Calculated properties

Within r²SCAN, TlVO2(TeO3) (#33) is found to have an energy of the self-trapped electron level below the conduction band edge of 1.69 eV, a self-trapping energy E_ST for electrons of 0.79 eV and a V-centered electron polaron level depth of 1.69 eV.